glassy Zn14.3Si10.7W7.1Sn3.6O64.3
functional: r²SCAN+rVV10
remark: a learned potential made the glass
mass density ρm: 4.977 g/cm³
Young's modulus of elasticity: 71.9 GPa
⟨CN_cation⟩: 4.55
bond length averaged over all bonds: 1.871 angstrom
formation energy per atom: -2.22 eV per atom

glassy Zr17.4La8.7Ti8.7O65.2
functional: r²SCAN+rVV10
remark: a learned potential made the glass
mass density ρm: 5.432 g/cm³
Young's modulus of elasticity: 122 GPa
⟨CN_cation⟩: 6.54
bond length averaged over all bonds: 2.209 angstrom
formation energy per atom: -3.64 eV per atom

glassy SbSeS (atomic ratio Sb:Se:S = 32:63:5)
functional: r²SCAN+rVV10
remark: a learned potential made the glass
mass density ρm: 5.056 g/cm³
Young's modulus of elasticity: 20.7 GPa
bond length averaged over all bonds: 2.604 angstrom
formation energy per atom: -0.123 eV per atom

amorphous Si51Al25Y24 oxide
functional: r²SCAN+rVV10
remark: a learned potential made the glass
mass density ρm: 3.230 g/cm³
Young's modulus of elasticity: 85.6 GPa
⟨CN_cation⟩: 4.65
bond length averaged over all bonds: 1.894 angstrom
formation energy per atom: -3.23 eV per atom

amorphous As24Ge11.5S64.5
functional: a learned potential
ρ_mass: 2.700 g/cm³
atomic density: 34.59 atoms/nm³
average number of nearest neighbors per atom: 2.472

glassy Zn22Ge12.2Sn6.5O59.3
functional: r²SCAN+rVV10
remark: a learned potential made the glass
mass density ρm: 5.412 g/cm³
Young's modulus of elasticity: 94.8 GPa
⟨CN_cation⟩: 4.61
bond length averaged over all bonds: 1.949 angstrom
formation energy per atom: -1.68 eV per atom

amorphous Ta68La32 oxide
functional: r²SCAN+rVV10
remark: a learned potential made the glass
mass density ρm: 7.374 g/cm³
Young's modulus of elasticity: 84.1 GPa
⟨CN_cation⟩: 6.27
bond length averaged over all bonds: 2.173 angstrom
formation energy per atom: -3.29 eV per atom

glassy Si26.2Al15.4O24.6N33.9
functional: r²SCAN+rVV10
remark: a learned potential made the glass
mass density ρm: 2.998 g/cm³
Young's modulus of elasticity: 197 GPa
⟨CN_cation⟩: 4.13
bond length averaged over all bonds: 1.765 angstrom
formation energy per atom: -1.89 eV per atom

glassy Si35Al1.8O44.2N19
functional: r²SCAN+rVV10
remark: a learned potential made the glass
mass density ρm: 2.523 g/cm³
Young's modulus of elasticity: 112 GPa
⟨CN_cation⟩: 4.00
bond length averaged over all bonds: 1.673 angstrom
formation energy per atom: -2.29 eV per atom

glassy Si26.1B14.7O29.6N29.6
functional: r²SCAN+rVV10
remark: a learned potential made the glass
mass density ρm: 2.434 g/cm³
Young's modulus of elasticity: 125 GPa
⟨CN_cation⟩: 3.61
bond length averaged over all bonds: 1.613 angstrom
formation energy per atom: -1.81 eV per atom

amorphous Zn54In26W20 oxide
functional: r²SCAN+rVV10
remark: a learned potential made the glass
mass density ρm: 6.363 g/cm³
Young's modulus of elasticity: 76.0 GPa
⟨CN_cation⟩: 4.90
bond length averaged over all bonds: 2.009 angstrom
formation energy per atom: -1.83 eV per atom

glassy Si31.4B2.4O66.3
functional: r²SCAN+rVV10
remark: a learned potential made the glass
mass density ρm: 2.191 g/cm³
Young's modulus of elasticity: 62.9 GPa
⟨CN_cation⟩: 3.94
bond length averaged over all bonds: 1.606 angstrom
formation energy per atom: -2.94 eV per atom

glassy WMoSiB (atomic ratio W:Mo:Si:B = 45:5:10:40)
functional: r2SCAN meta-GGA
remark: a learned potential made the glass
mass density ρm: 13.25 g/cm³
average number of nearest neighbors per atom: 10.7
bond length averaged over all bonds: 2.536 angstrom
formation energy per atom: 0.0417 eV per atom

melt-quenched amorphous FeCoB (atomic ratio Fe:Co:B = 59:20:21)
functional: r2SCAN meta-GGA
remark: a learned potential made the glass
mass density ρm: 7.533 g/cm³
average number of nearest neighbors per atom: 12.1
bond length averaged over all bonds: 2.455 angstrom
formation energy per atom: 0.0142 eV per atom

glassy GeSbSe (atomic ratio Ge:Sb:Se = 37:33:30)
functional: r²SCAN+rVV10
remark: a learned potential made the glass
mass density ρm: 5.308 g/cm³
Young's modulus of elasticity: 33.2 GPa
average number of nearest neighbors per atom: 3.18
bond length averaged over all bonds: 2.612 angstrom
formation energy per atom: 0.000335 eV per atom

glassy In19.4Sn17.2O63.4
functional: r²SCAN+rVV10
remark: a learned potential made the glass
mass density ρm: 6.711 g/cm³
Young's modulus of elasticity: 114 GPa
⟨CN_cation⟩: 5.77
bond length averaged over all bonds: 2.117 angstrom
formation energy per atom: -1.77 eV per atom